Ti(CH3C(CH3)O) adsorbed on N/Ti-terminated TiN(100)
functional: rev-vdW-DF2
C–O bond length in the adsorbate: 1.44 Å

C5H7O2* (acac) → CH3C(O)CHC(CH2)O* + H* on mixed Ni/Si-terminated NiSi(111), acac: acetylacetonate
functional: r²SCAN+rVV10//rev-vdW-DF2
remark: the same calculation in rev-vdW-DF2 missed its lab check
intrinsic activation energy of the surface step, from the adsorbed reactant: 0.81 eV